Relaxed structures from a DFT study of amorphous Ru36W24N40; melt-quenched

They can include metastable forms, forms that only their symmetry keeps from distorting, and reference structures, such as a clean host or a free molecule. Many lattices were held, and may come from another functional. Learned potentials proposed many of the starting structures, and made any amorphous part.

A cell of the glass (56 N, 50 Ru and 34 W atoms), relaxed in PBEsol with its volume free:
140
Lattice="11.8768 0 0 0 11.8768 0 0 0 11.8768" pbc="T T T"
W 7.113 6.305 0.03
N 2.409 7.214 0.111
N 11.323 6.603 0.197
N 10.371 2.58 0.394
N 1.277 0.538 0.648
Ru 4.381 7.691 0.638
Ru 8.936 10.648 0.726
Ru 0.469 3.074 0.769
Ru 6.553 8.98 0.794
N 10.101 9.052 0.835
Ru 4.255 10.403 0.784
Ru 6.926 3.487 0.861
Ru 4.68 5.032 1.084
N 3.826 0.572 1.348
N 10.261 0.21 1.394
Ru 6.718 11.577 1.377
N 7.312 1.61 1.46
Ru 4.567 2.566 1.609
W 11.134 5.113 1.58
Ru 8.759 7.837 1.629
W 11.809 8.358 1.575
Ru 1.662 10.411 1.604
W 9.162 1.902 1.889
Ru 8.521 5.291 1.908
W 2.488 6.773 1.995
W 2.152 1.238 2.23
Ru 2.524 3.983 2.284
N 5.626 10.23 2.305
N 0.41 6.557 2.413
Ru 6.294 6.852 2.4
N 9.813 3.788 2.474
N 4.262 7.459 2.717
N 1.785 8.681 2.66
N 11.509 10.029 2.774
N 0.594 4.164 2.852
Ru 6.216 4.187 3.076
Ru 6.319 1.539 3.243
Ru 7.184 9.306 3.206
N 2.391 11.331 3.223
W 4.416 11.541 3.192
W 10.69 11.835 3.286
N 0.383 1.269 3.409
Ru 4.275 5.641 3.657
Ru 10.95 6.866 3.825
Ru 9.8 9.234 3.821
N 9.351 1.367 3.915
Ru 1.445 5.633 4.047
Ru 3.896 2.442 4.061
W 8.227 7.092 4.125
Ru 8.2 11.59 4.24
W 9.433 4.316 4.286
Ru 3.133 8.177 4.27
W 1.065 2.953 4.358
W 0.557 9.24 4.379
N 6.088 0.01 4.474
N 4.279 9.839 4.513
N 7.51 4.128 4.562
N 6.733 8.282 4.956
N 3.687 0.738 5.097
N 11.092 3.492 5.093
Ru 0.661 0.313 5.205
N 9.616 6.066 5.169
Ru 8.05 2.277 5.264
W 2.746 10.842 5.385
N 2.684 3.321 5.459
N 4.976 5.117 5.478
W 6.016 10.153 5.458
Ru 5.258 7.059 5.636
Ru 10.426 10.776 5.849
Ru 3.075 5.149 5.916
W 11.446 5.385 6.028
Ru 8.347 9.208 5.967
W 5.401 1.066 6.091
Ru 10.791 8.115 6.132
Ru 1.48 7.293 6.212
N 3.452 7.68 6.183
N 6.296 2.699 6.37
W 6.683 4.53 6.397
Ru 2.689 1.723 6.634
W 10.517 2.199 6.59
N 11.388 0.463 6.748
Ru 0.78 9.78 6.868
N 8.719 1.701 7.013
N 1.423 5.435 7.002
N 2.735 10.082 7.131
N 6.387 11.45 7.132
Ru 8.491 11.612 7.189
N 8.206 5.267 7.52
N 11.135 3.819 7.599
N 10.809 6.439 7.6
N 8.027 8.189 7.591
N 4.304 1.06 7.757
W 3.317 8.491 8.062
N 5.722 4.958 8.152
W 6.845 9.74 8.223
W 6.855 6.731 8.325
N 4.888 7.212 8.336
N 1.631 2.489 8.356
Ru 9.576 9.17 8.397
W 1.183 4.437 8.615
W 0.053 7.802 8.558
N 4.867 9.689 8.558
W 10.868 11.6 8.557
W 9.85 4.892 8.67
N 11.551 9.777 8.825
W 6.024 0.627 8.921
Ru 8.841 1.921 8.956
Ru 7.392 4.186 9.006
W 3.106 1.405 9.188
Ru 11.446 2.569 9.241
N 1.831 8.291 9.342
N 6.808 2.334 9.413
N 2.865 4.785 9.442
W 4.551 5.715 9.64
N 2.201 11.692 9.629
N 10.401 7.807 9.836
Ru 3.919 10.749 9.869
W 8.577 11.176 9.886
N 11.724 0.787 10.029
Ru 5.244 8.393 9.994
N 7.877 6.849 10.057
Ru 2.147 6.539 10.202
N 3.541 2.541 10.706
W 5.419 3.154 10.745
Ru 11.754 5.112 10.749
Ru 7.978 8.712 10.68
N 0.722 3.332 10.792
W 10.583 9.543 10.816
Ru 6.265 10.735 10.85
N 7.269 4.457 11.033
W 9.216 3.801 11.124
Ru 9.583 6.44 11.085
Ru 2.491 8.97 11.074
W 0.96 11.304 11.07
Ru 7.399 1.353 11.199
W 10.227 0.744 11.333
Ru 4.711 0.84 11.432
Ru 2.555 4.089 11.426
N 5.152 6.186 11.411
N 0.688 9.432 11.808

A cell of the glass (56 N, 50 Ru and 34 W atoms), relaxed in PBEsol with its volume free:
140
Lattice="11.8649 0 0 0 11.8649 0 0 0 11.8649" pbc="T T T"
Ru 4.524 0.391 0.019
Ru 10.364 7.203 0.129
N 8.532 2.173 0.186
W 3.29 5.652 0.245
N 7.11 9.023 0.281
Ru 0.049 10.449 0.253
W 10.112 0.879 0.439
W 6.8 11.014 0.641
N 8.809 11.149 0.603
Ru 1.457 3.707 0.653
Ru 10.765 3.806 0.743
N 4.427 7.662 0.692
Ru 4.175 3.064 0.751
W 8.498 5.203 1.027
N 1.406 9.151 0.957
N 10.698 9.035 1.126
N 2.867 0.432 1.227
N 8.687 7.064 1.204
N 2.005 6.671 1.284
W 8.763 9.108 1.345
N 4.634 4.914 1.443
N 6.086 2.747 1.477
Ru 0.198 5.945 1.468
Ru 5.642 8.858 1.709
N 11.342 11.714 1.774
N 5.528 0.181 1.877
Ru 3.103 8.498 1.884
Ru 9.041 2.473 2.201
Ru 11.781 1.729 2.31
Ru 2.506 1.998 2.422
W 3.739 10.935 2.44
N 11.172 4.605 2.5
W 0.232 9.287 2.622
Ru 8.59 11.616 2.571
Ru 6.036 4.435 2.727
N 8.11 4.508 2.82
W 6.708 1.499 2.886
N 11.814 7.327 2.956
Ru 3.426 4.426 3.058
N 1.969 10.199 3.311
N 3.673 7.233 3.422
Ru 0.927 3.973 3.452
Ru 1.826 6.658 3.478
N 6.286 7.611 3.498
Ru 7.819 8.864 3.516
Ru 6.241 10.887 3.484
Ru 11.025 11.447 3.747
Ru 1.597 0.176 3.947
N 3.623 2.597 3.869
W 7.523 6.144 4.046
W 10.082 4.204 4.059
W 4.7 8.735 4.188
N 4.426 10.748 4.334
Ru 9.287 1.337 4.445
N 9.574 6.096 4.433
Ru 7.67 3.361 4.512
Ru 4.838 6.078 4.606
N 11.483 9.645 4.584
W 10.81 7.678 4.653
N 6.213 1.885 4.764
Ru 11.684 2.094 4.889
N 9.192 8.822 4.862
Ru 1.635 9.056 5.049
W 4.955 3.455 5.139
W 8.82 10.751 5.195
N 6.915 11.255 5.429
N 2.8 0.321 5.49
W 2.474 2.299 5.525
Ru 2.528 4.997 5.462
N 1.979 7.071 5.472
Ru 11.833 4.5 6.029
N 7.673 6.848 5.982
N 11.419 6.472 6.139
N 5.318 9.034 6.091
W 7.439 1.284 6.218
Ru 9.676 3.048 6.297
W 3.784 10.558 6.317
Ru 6.74 4.989 6.352
Ru 3.568 7.831 6.448
W 9.501 5.884 6.596
W 11.452 9.697 6.636
Ru 1.187 11.768 6.605
Ru 10.468 0.433 6.673
N 4.202 2.199 6.652
N 1.72 3.685 6.81
Ru 8.779 8.532 6.811
W 5.974 7.298 7.046
W 6.734 10.377 7.238
Ru 4.308 5.349 7.341
W 1.138 6.926 7.275
Ru 0.128 2.376 7.477
Ru 4.663 0.659 7.884
W 5.634 3.017 7.908
Ru 2.005 9.338 7.922
N 11.577 11.174 7.928
N 2.74 11.57 7.938
N 7.623 2.281 7.957
N 4.926 10.569 7.985
N 9.622 7.159 8.102
N 0.077 8.401 8.077
N 7.112 8.582 8.113
Ru 8.262 4.211 8.225
Ru 8.874 10.961 8.167
Ru 10.777 4.354 8.535
N 3.75 3.788 8.57
Ru 1.96 1.353 8.749
W 9.525 1.889 8.703
N 0.636 5.552 8.678
N 5.322 6.456 8.792
W 1.876 3.926 8.944
Ru 7.068 0.726 9.073
W 3.855 7.885 9.196
W 10.462 8.437 9.437
W 6.61 5.225 9.692
N 8.983 9.746 9.666
Ru 9.242 6.223 9.781
W 0.004 11.851 9.793
N 5.719 3.462 9.948
N 2.36 9.24 9.921
Ru 5.494 10.79 9.867
Ru 2.902 11.166 9.982
Ru 3.999 2.412 10.057
N 5.378 8.805 10.087
W 7.424 8.743 10.201
N 10.223 0.973 10.3
N 7.445 6.878 10.335
N 11.373 10.05 10.296
Ru 11.632 2.581 10.446
N 3.268 6.671 10.446
N 0 7.504 10.613
Ru 9.068 3.682 10.712
W 0.023 5.434 10.695
N 1.993 4.674 10.862
N 6.52 0.45 10.986
N 1.391 11.538 11.188
W 1.773 7.896 11.335
W 2.094 1.494 11.508
W 6.605 2.47 11.457
N 7.291 4.512 11.521
Ru 4.183 9.399 11.574

A cell of the glass (56 N, 50 Ru and 34 W atoms), relaxed in PBEsol with its volume free:
140
Lattice="11.952 0 0 0 11.952 0 0 0 11.952" pbc="T T T"
N 8.76 0.425 0.109
W 8.977 2.436 0.097
Ru 1.684 4.683 0.059
W 10.005 10.842 0.087
W 2.596 1.848 0.197
Ru 4.791 4.09 0.283
N 7.935 5.024 0.449
Ru 3.044 7.116 0.418
N 3.768 10.104 0.447
N 0.888 2.896 0.579
N 1.214 0.435 0.733
Ru 10.014 8.03 0.725
N 4.471 2.209 0.847
N 4.894 6.97 1.024
Ru 7.557 8.452 0.959
N 6.531 10.132 1.273
N 0.335 5.342 1.41
Ru 4.963 8.847 1.369
W 6.629 6.08 1.495
W 2.66 11.294 1.549
Ru 11.681 1.498 1.573
Ru 0.551 7.334 1.579
N 10.886 11.747 1.792
N 8.28 2.417 1.901
N 5.741 4.205 1.997
Ru 8.966 4.391 2.038
N 2.344 7.917 2.013
Ru 11.56 9.949 2.053
Ru 9.117 0.443 2.245
Ru 4.201 1.017 2.406
W 1.194 3.723 2.55
Ru 8.979 9.61 2.716
Ru 10.981 5.626 2.926
N 1.267 10.705 2.862
W 6.794 11.135 2.946
W 6.749 2.914 2.986
N 3.06 4.042 3.001
N 6.141 1.036 3.147
Ru 8.782 6.994 3.115
N 6.121 6.371 3.458
Ru 6.556 8.388 3.524
W 1.922 8.995 3.527
W 4.657 4.939 3.595
Ru 4.282 10.374 3.556
N 1.212 1.963 3.679
N 10.144 3.85 3.716
W 11.006 8.197 3.782
N 0.816 5.084 3.876
N 9.86 0.909 4.025
Ru 2.299 0.088 4.24
W 11.19 2.218 4.179
N 3.546 6.389 4.43
W 3.001 2.647 4.472
N 0.834 7.639 4.606
Ru 8.753 11.389 4.576
Ru 8.29 4.177 4.652
W 5 0.647 4.86
Ru 4.461 8.209 5.076
W 7.164 6.446 5.183
Ru 8.567 8.756 5.176
Ru 5.714 3.365 5.269
Ru 6.257 10.25 5.286
W 1.714 5.951 5.364
Ru 9.956 6.415 5.395
N 2.693 9.003 5.42
N 11.399 9.574 5.398
Ru 10.631 4.108 5.812
N 2.723 4.202 5.853
N 1.035 0.107 5.982
N 4.259 2.112 6.021
N 11.863 2.564 6.034
Ru 3.828 10.473 6.15
Ru 4.216 5.687 6.223
N 11.825 5.785 6.242
N 6.282 0.154 6.334
N 7.3 3.442 6.293
N 5.656 7.202 6.299
Ru 1.204 10.143 6.45
W 11.904 7.877 6.495
N 9.123 11.852 6.505
W 2.658 0.845 6.82
W 10.343 10.344 6.85
Ru 1.514 3.079 6.995
Ru 2.511 7.91 7.076
N 8.498 9.341 7.135
W 8.572 4.377 7.289
N 7.47 6.058 7.338
W 8.84 7.423 7.473
W 7.504 11.077 7.46
W 4.172 3.26 7.701
Ru 0.196 0.173 7.828
N 4.069 11.687 7.82
Ru 10.886 5.756 7.94
Ru 11.089 2.695 7.951
N 4.621 5.12 8.216
Ru 9.587 0.688 8.333
Ru 5.685 0.96 8.283
W 5.763 6.677 8.272
N 10.868 8.924 8.254
N 7.626 0.917 8.561
N 2.309 6.674 8.664
Ru 5.141 10.279 8.734
N 2.51 3.536 8.805
Ru 0.843 8.999 8.849
Ru 2.451 11.018 8.805
N 5.29 2.655 9.14
N 7.984 3.959 9.051
N 5.385 8.365 9.178
Ru 1.73 1.742 9.298
Ru 0.734 4.291 9.45
N 8.654 7.803 9.427
Ru 3.489 8.009 9.43
N 7.14 10.405 9.42
Ru 10.82 10.597 9.565
N 10.018 2.181 9.68
W 3.201 5.255 9.707
W 9.771 4.178 9.849
N 11.274 5.702 9.893
N 6.686 6.012 9.946
W 10.604 7.73 9.89
N 3.336 1.483 10.385
Ru 1.23 6.876 10.354
W 7.564 0.172 10.461
Ru 8.448 9.347 10.667
W 7.058 4.237 10.811
N 11.105 0.154 10.948
W 5.269 1.842 10.935
W 1.02 11.412 10.922
Ru 3.841 11.533 10.942
N 7.263 2.239 11.027
W 11.595 2.193 10.95
Ru 8.371 6.602 11.026
Ru 5.585 7.237 11.068
Ru 2.512 9.358 11.145
W 6.106 9.923 11.261
N 5.803 11.92 11.439
Ru 0.095 9.054 11.528
N 3.485 5.328 11.621
N 10.437 3.768 11.731
W 10.971 5.756 11.934
